First-principles data

r2SCAN gives a gold–gallium defect pair (AuSi–GaSi) in diamond cubic Si (spin-polarized, total moment 2 μB at charge state 0 and 1 μB at charge state -1) (remark: the spin is unsure; from an extrapolated curve; such barriers missed their lab check, and real ones can be far lower) a classical thermal barrier for electron capture from the 1D configuration-coordinate model, starting charge state 0 of 0.21 eV.
HSE06 gives the zinc vacancy (VZn) in sphalerite (ZnS) (spin-polarized, total moment 1 μB at charge state -1 and 0 μB at charge state -2) (remark: one charge is never the lowest (negative U); such barriers missed their lab check, and real ones can be far lower) a classical thermal barrier for electron capture from the 1D configuration-coordinate model, starting charge state -1 of 2.14 eV and a Marcus barrier height for hole trapping at the defect with charge -2 of 0.22 eV.
DD-r2SCAN predicts that a selenium–vacancy defect pair (SeAs–VAs) in ZB GaAs (net magnetization 1 μB (q = -1), 0 μB (q = -2), metastable geometry for q = -1) (remark: one charge is never the lowest (negative U); the same atoms are lower as another defect; it has rearranged away from the named sites; such barriers missed their lab check, and real ones can be far lower) has a classical thermal barrier for electron capture from the 1D configuration-coordinate model, starting charge state -1 of 0.33 eV, a Marcus activation energy for electron capture by the defect in charge state -1 of 0.79 eV and a Marcus barrier height for hole trapping at the defect with charge -2 of 0.48 eV.
HSE06 gives a hafnium–vacancy defect pair (HfSi–VN) in beta-Si3N4 (P6_3/m) (at the N site with 3 Si neighbors (average distance 1.73 Å), spin moment 1 μB in the 0 charge state and 0 μB in the -1 charge state) (remark: such barriers missed their lab check, and real ones can be far lower) a classical thermal barrier for electron capture from the 1D configuration-coordinate model, starting charge state 0 of 1.56 eV, a Marcus activation energy for electron capture by the defect in charge state 0 of 1.45 eV, a classical activation energy for hole capture at charge -1, from the CC diagram of 1.86 eV and a Marcus barrier height for hole trapping at the defect with charge -1 of 1.55 eV.
DD-r2SCAN predicts that iron at an interstitial site (Fe_i) in α-Al2O3 (R-3c) (spin-polarized, total moment 1 μB at charge state +3 and 0 μB at charge state +2) (remark: a lower electronic state was found; the spin is unsure; such barriers missed their lab check, and real ones can be far lower) has a classical activation energy for hole capture at charge +2, from the CC diagram of 0.63 eV and a Marcus barrier height for hole trapping at the defect with charge +2 of 0.59 eV.
HSE06 gives a boron–calcium defect pair (BGa–CaGa) in alpha-GaN (spin-polarized, total moment 1 μB at charge state 0 and 0 μB at charge state -1) (remark: from an extrapolated curve; such barriers missed their lab check, and real ones can be far lower) a classical activation energy for hole capture at charge -1, from the CC diagram of 0.06 eV.
HISS gives S on O's site next to a vacancy of O in β-Ga2O3 (C2/m) (on the O site with 3 Ga neighbours at a mean 1.91 Å and the O site with 3 Ga neighbours at a mean 1.87 Å, net spin 1 μB at charge +1 and 0 μB at charge 0, in a metastable form at charge +1) (remark: one charge is never the lowest (negative U); the host also self-traps holes; from an extrapolated curve; such barriers missed their lab check, and real ones can be far lower) a classical activation energy for hole capture at charge 0, from the CC diagram of 0.69 eV.
r2SCAN gives the phosphorus self-interstitial (P_i) in zinc-blende GaP (F-43m) (net magnetization 0 μB (q = +1), 1 μB (q = 0), metastable geometry for q = 0) (remark: the carrier changes its orbital on the way; such barriers missed their lab check, and real ones can be far lower) a classical activation energy for hole capture at charge 0, from the CC diagram of 0.60 eV.
HSE06 predicts that Au on Ti's site in tetragonal SrTiO3 (I4/mcm) (net spin 0 μB at charge -1 and 1 μB at charge -2) (remark: one charge is never the lowest (negative U); depends on the cell's size; may include a distortion of the host itself; such barriers missed their lab check, and real ones can be far lower) has a classical thermal barrier for electron capture from the 1D configuration-coordinate model, starting charge state -1 of 0.04 eV, a Marcus activation energy for electron capture by the defect in charge state -1 of 0.03 eV and a Marcus barrier height for hole trapping at the defect with charge -2 of 0.31 eV.
HSE06 gives a carbon–vacancy defect pair (CSi–VSi) in 4H-SiC (at two h-type Si lattice sites, spin moment 1 μB in the +1 charge state and 0 μB in the 0 charge state) (remark: the same atoms are lower as another defect; may be a broken-symmetry spin state; the spin is unsure; the carrier changes its orbital on the way; such barriers missed their lab check, and real ones can be far lower) a classical activation energy for hole capture at charge 0, from the CC diagram of 0.00 eV.
HISS gives a silicon–vacancy defect pair (SiAl–VN) in wurtzite AlN (P6_3mc) (spin-polarized, total moment 1 μB at charge state +1 and 0 μB at charge state 0) (remark: such barriers missed their lab check, and real ones can be far lower) a classical thermal barrier for electron capture from the 1D configuration-coordinate model, starting charge state +1 of 0.80 eV and a Marcus activation energy for electron capture by the defect in charge state +1 of 0.65 eV.
HSE06 gives carbon replacing oxygen (CO) in hexagonal La2O3 (net magnetization 0 μB (q = +4), 1 μB (q = +3), metastable geometry for q = +4) (remark: one charge is never the lowest (negative U); from an extrapolated curve; such barriers missed their lab check, and real ones can be far lower) a classical thermal barrier for electron capture from the 1D configuration-coordinate model, starting charge state +4 of 0.41 eV.
DD-r2SCAN gives a silicon–tungsten defect pair (SiHf–WHf) in monoclinic HfO2 (spin-polarized, total moment 1 μB at charge state +3 and 0 μB at charge state +2) (remark: the same atoms are lower as another defect; the host also self-traps holes; from an extrapolated curve; such barriers missed their lab check, and real ones can be far lower) a classical activation energy for hole capture at charge +2, from the CC diagram of 0.07 eV and a Marcus barrier height for hole trapping at the defect with charge +2 of 0.08 eV.
HSE06 gives platinum replacing titanium (PtTi) in rutile TiO2 (spin-polarized, total moment 2 μB at charge state +2 and 1 μB at charge state +1) (remark: the spin is unsure; depends on the cell's size; from an extrapolated curve; such barriers missed their lab check, and real ones can be far lower) a classical thermal barrier for electron capture from the 1D configuration-coordinate model, starting charge state +2 of 1.18 eV.
DD-r2SCAN predicts that a sulfur–fluorine defect pair (S_Ge–F_i) in diamond-cubic Ge (spin-polarized, total moment 1 μB at charge state 0 and 0 μB at charge state -1) (remark: one charge is never the lowest (negative U); it has rearranged away from the named sites; one vibration describes it poorly; such barriers missed their lab check, and real ones can be far lower) has a classical thermal barrier for electron capture from the 1D configuration-coordinate model, starting charge state 0 of 0.09 eV.
HISS predicts that the oxygen vacancy (VO) in cubic CeO2 (spin-polarized, total moment 0 μB at charge state +2 and 1 μB at charge state +1) (remark: from an extrapolated curve; such barriers missed their lab check, and real ones can be far lower) has a classical thermal barrier for electron capture from the 1D configuration-coordinate model, starting charge state +2 of 0.02 eV.
DD-r2SCAN gives the beryllium vacancy (VBe) in bromellite (BeO) (spin-polarized, total moment 1 μB at charge state -1 and 0 μB at charge state -2) (remark: from an extrapolated curve; such barriers missed their lab check, and real ones can be far lower) a classical activation energy for hole capture at charge -2, from the CC diagram of 1.14 eV.
r2SCAN predicts that an aluminum–hydrogen defect pair (Al_C–H_i) in cubic diamond (C) (spin-polarized, total moment 0 μB at charge state 0 and 1 μB at charge state -1) (remark: the pair isn't bound at some charges; one vibration describes it poorly; such barriers missed their lab check, and real ones can be far lower) has a classical thermal barrier for electron capture from the 1D configuration-coordinate model, starting charge state 0 of 1.48 eV.
r2SCAN predicts that copper replacing zinc (CuZn) in zinc-blende ZnTe (spin-polarized, total moment 1 μB at charge state 0 and 0 μB at charge state -1) (remark: depends on the cell's size; from an extrapolated curve; such barriers missed their lab check, and real ones can be far lower) has a classical activation energy for hole capture at charge -1, from the CC diagram of 0.09 eV.
HSE06 gives oxygen replacing arsenic (OAs) in zinc-blende AlAs (spin-polarized, total moment 1 μB at charge state 0 and 0 μB at charge state -1) (remark: one vibration describes it poorly; such barriers missed their lab check, and real ones can be far lower) a classical thermal barrier for electron capture from the 1D configuration-coordinate model, starting charge state 0 of 0.00 eV, a Marcus activation energy for electron capture by the defect in charge state 0 of 0.00 eV and a Marcus barrier height for hole trapping at the defect with charge -1 of 0.14 eV.
DD-r2SCAN gives Rh on In's site in bixbyite In2O3 (Ia-3) (on the In site with 6 O neighbours at a mean 2.18 Å, net spin 2 μB at charge +2 and 1 μB at charge +1) (remark: the carrier changes its orbital on the way; such barriers missed their lab check, and real ones can be far lower) a classical thermal barrier for electron capture from the 1D configuration-coordinate model, starting charge state +2 of 0.79 eV and a Marcus activation energy for electron capture by the defect in charge state +2 of 1.07 eV.
HISS gives Sb on Hf's site in HfSiO4 (I41/amd) (net spin 1 μB at charge -4 and 0 μB at charge -5) (remark: one charge is never the lowest (negative U); it has rearranged away from the named sites; an unsure charge correction; such barriers missed their lab check, and real ones can be far lower) a classical thermal barrier for electron capture from the 1D configuration-coordinate model, starting charge state -4 of 0.02 eV and a Marcus activation energy for electron capture by the defect in charge state -4 of 0.02 eV.
HSE06 gives an yttrium–hydrogen defect pair (Y_Zr–H_i) in ordered Hf0.5Zr0.5O2 (Pc) (net magnetization 1 μB (q = +1), 0 μB (q = 0), metastable geometry for q = 0) (remark: the same atoms are lower as another defect; such barriers missed their lab check, and real ones can be far lower) a classical thermal barrier for electron capture from the 1D configuration-coordinate model, starting charge state +1 of 1.89 eV.
HISS gives Sb on Ga's site in CuAu-I ordered InGaAs2 (P-4m2) (net spin 0 μB at charge +2 and 1 μB at charge +1) (remark: such barriers missed their lab check, and real ones can be far lower) a classical thermal barrier for electron capture from the 1D configuration-coordinate model, starting charge state +2 of 0.00 eV, a Marcus activation energy for electron capture by the defect in charge state +2 of 0.00 eV, a classical activation energy for hole capture at charge +1, from the CC diagram of 0.25 eV and a Marcus barrier height for hole trapping at the defect with charge +1 of 0.29 eV.
HISS predicts that vanadium (V, which isn't a vacancy) on B's site in BN (F-43m) (net spin 1 μB at charge +1 and 2 μB at charge 0) (remark: such barriers missed their lab check, and real ones can be far lower) has a classical activation energy for hole capture at charge 0, from the CC diagram of 1.19 eV and a Marcus barrier height for hole trapping at the defect with charge 0 of 0.97 eV.
HSE06 predicts that hafnium replacing yttrium (HfY) in cubic Y2O3 (Y site in a shell of 6 O, mean radius 2.28 Å, charge states 0 and -1 with net moments of 1 μB and 0 μB respectively, the -1 state being metastable) (remark: a lower electronic state was found; such barriers missed their lab check, and real ones can be far lower) has a classical thermal barrier for electron capture from the 1D configuration-coordinate model, starting charge state 0 of 0.18 eV and a Marcus activation energy for electron capture by the defect in charge state 0 of 0.17 eV.
HISS predicts that P on O's site in wurtzite ZnO (P63mc) (net spin 1 μB at charge +2 and 0 μB at charge +1) (remark: one charge is never the lowest (negative U); from an extrapolated curve; such barriers missed their lab check, and real ones can be far lower) has a classical activation energy for hole capture at charge +1, from the CC diagram of 0.15 eV.
DD-r2SCAN predicts that lead replacing zirconium (PbZr) in m-ZrO2 (spin-polarized, total moment 0 μB at charge state 0 and 1 μB at charge state -1) (remark: one charge is never the lowest (negative U); from an extrapolated curve; such barriers missed their lab check, and real ones can be far lower) has a classical thermal barrier for electron capture from the 1D configuration-coordinate model, starting charge state 0 of 0.37 eV.
DD-r2SCAN gives an oxygen antisite on the nitrogen site (ON) in sinoite (Si2N2O) (net magnetization 0 μB (q = -1), 1 μB (q = -2), metastable geometry for q = -1) (remark: one charge is never the lowest (negative U); such barriers missed their lab check, and real ones can be far lower) a classical thermal barrier for electron capture from the 1D configuration-coordinate model, starting charge state -1 of 0.17 eV.
HISS predicts that nitrogen replacing oxygen (NO) in C-type Sc2O3 (net magnetization 1 μB (q = +4), 2 μB (q = +3), metastable geometry for q = +3) (remark: it has rearranged away from the named sites; one charge is never the lowest (negative U); a lower electronic state was found; from an extrapolated curve; such barriers missed their lab check, and real ones can be far lower) has a classical thermal barrier for electron capture from the 1D configuration-coordinate model, starting charge state +4 of 0.54 eV.
HISS gives a fluorine–hydrogen defect pair (F_O–H_i) in low quartz (SiO2) (spin-polarized, total moment 1 μB at charge state -1 and 0 μB at charge state -2) (remark: it has rearranged away from the named sites; one charge is never the lowest (negative U); the pair isn't bound at some charges; one vibration describes it poorly; such barriers missed their lab check, and real ones can be far lower) a classical thermal barrier for electron capture from the 1D configuration-coordinate model, starting charge state -1 of 0.02 eV and a Marcus activation energy for electron capture by the defect in charge state -1 of 0.00 eV.
r2SCAN predicts that B on Si's site next to a vacancy of Si in zinc-blende SiGe (F-43m) (an ordered alloy, net spin 2 μB at charge -1 and 1 μB at charge -2) (remark: the spin is unsure; the pair isn't bound at some charges; such barriers missed their lab check, and real ones can be far lower) has a classical thermal barrier for electron capture from the 1D configuration-coordinate model, starting charge state -1 of 0.14 eV, a Marcus activation energy for electron capture by the defect in charge state -1 of 0.02 eV and a Marcus barrier height for hole trapping at the defect with charge -2 of 0.56 eV.